Simulation summary

RPBE on rescaled r²SCAN geometries predicts that fluorine trapped by the silicon vacancy in titanium silicide Ti<sub>5</sub>Si<sub>3</sub> (#193) (F neighboring 3 Ti, incl. Si vacancy formation, μ_F from F<sub>2</sub>(g), μ_Si from pure Si) (remark: not checked against measurements) has a solution energy E<sub>sol</sub> excluding zero-point energy of 0.06 eV and an energy of dissolution (r2SCAN ZPVE included) of 0.08 eV.
HSE06-D3(BJ)//r²SCAN+rVV10 predicts that the reaction O-H* + SiH(NMe2)3 → O-SiH(NMe2)2* + HNMe2 (first ligand exchange) on hydroxylated monoclinic-phase HfO<sub>2</sub>(-111) at 2.3 terminal plus 2.3 bridging OH per nm² (1.31 nm² supercell) (remark: not checked against measurements; other bonds change too) has an E<sub>rxn</sub> (non-interacting reactants to non-interacting products) of -1.33 eV.
r2SCAN meta-GGA gives Zn→Al substitution (Zn in place of Al) at the Σ3 (112)[1-10] symmetric tilt GB in CsCl-structure RhAl (Al substitutional site, 1.3 Å off the boundary plane, 1 solute/0.87 nm²) (remark: not checked against measurements) an energy change on moving the solute from a substitutional site in bulk RhAl to the segregation site of -0.01 eV.
binary-encounter-Bethe (BEB) theory on G0W0 levels//ωB97X-D3(BJ) gives gaseous Si(NMe2)3 (name: tris(dimethylamido)silicon) (remark: not checked against measurements) an electron-impact total ionization cross section (TICS) at 50 eV of 28.5 Å², an electron-impact total ionization cross section (TICS) at 70 eV of 29.9 Å², an electron-impact total ionization cross section (TICS) at 100 eV of 28.9 Å², an electron-impact total ionization cross section (TICS) at 200 eV of 22.6 Å², an electron-impact total ionization cross section (TICS) at 500 eV of 13.1 Å² and an electron-impact total ionization cross section (TICS) at 1000 eV of 7.92 Å².
DFT (PBEsol) gives P atom adsorption on the (111) surface of Cu (#225) (surface: vicinal (332) (unreconstructed), step: B (close-packed, triangular microfacet), terrace width: 11.7 Å, coverage: 1 P/7.6 Å of step, adsorption site: mid-terrace, coordination: 4 Cu_terrace) (remark: converged only to about 0.04 eV) a WF shift vs. the pristine surface of 0.16 eV.
HSE06-D3(BJ)//r²SCAN+rVV10 predicts that the reaction Si(CH3COO)4* + 4 H* (on O) → Si vacancy holding 4 H + Si(CH3COO)4(g) at a top Si atom (originally bonded to 4 O) on amorphous SiO2 with 1.4 free OH per nm² (1.45 nm² cell) (remark: not checked against measurements; a state may be metastable; another Si also takes a fifth neighbour, which the equation doesn't show; one patch of a glass that a learned potential made; the site is in a strained three-membered ring; the surface is metastable, as it has a lower form) has a desorption energy of the volatile etch product of 2.33 eV.
rev-vdW-DF2 gives the reaction Me-amd* → CH3CNCH3* + CH3N* on Al/Cu-terminated η2-CuAl(001) (axes b < c < a) (Me-amd: N,N'-dimethylacetamidinate) (remark: a much lower path may exist) a N–C distance in the transition state, breaking bond of 2.02 Å, a transition-state imaginary-mode wavenumber with immobile slab atoms, sign dropped of 264 1/cm, a q<sub>Bader</sub>(ads) at the TS of -1.98 e and a ZPE correction to the forward barrier of -0.12 eV.
harmonic transition-state theory on optB88-vdW//rev-vdW-DF2 gives the reaction Co(Me-amd)2* → Co(Me-amd)* + Me-amd* on Co/Si-terminated CoSi2(110) (Me-amd: N,N'-dimethylacetamidinate) (remark: the same calculation in rev-vdW-DF2 missed its lab check on barriers; DFT didn't follow the whole path) a base-10 logarithm of the forward reaction rate constant in s⁻¹ at 200 °C of 6.4, a base-10 logarithm of the forward reaction rate constant in s⁻¹ at 300 °C of 7.4, a base-10 logarithm of the forward reaction rate constant in s⁻¹ at 400 °C of 8.2, a common logarithm of the rate constant of the back reaction in s⁻¹ per site, at 300 °C and unit coverages of -14.9 and a log10 of the reaction probability per incident gas molecule at 300 °C of 0.0.